DFT results

Within HSE06, GaTi$_{3}$C (Cmcm) (ε_[001] = -2.4%, uniaxial) is found to have a density of electronic states g(E) within roughly 0.2 eV on either side of the Fermi level of 0.453 states/eV per atom, a strain energy per atom of 8.463 meV per atom and an applied uniaxial stress (σ > 0 for tension) of -8.216 GPa.

Within optB88-vdW, Rh$_{2}$Ta (Cmcm) ((010)-plane biaxial strain: -3.6%) is found to have a density of electronic states g(E) within roughly 0.2 eV on either side of the Fermi level of 0.722 states/eV per atom, a strain energy per atom of 47.02 meV per atom and a mean biaxial stress (tension positive) of -13.71 GPa.

L12 Co$_{3}$Ti (Pm$\bar{3}$m) was studied in r2SCAN (remark: doubtful), where its density of electronic states g(E) within roughly 0.2 eV on either side of the Fermi level equals 0.819 states/eV per atom, its average band velocity magnitude at E$_{F}$ equals 2.829 10⁵ m/s, its spin polarization near E$_{F}$ equals -92.64 % and its highest spin moment of any atom equals 1.281 μB.

Within MVS, ThSi2-type YSi2 (I41/amd) (+1.5% uniaxial strain along [100]) is found to have a density of electronic states g(E) within roughly 0.2 eV on either side of the Fermi level of 0.406 states/eV per atom.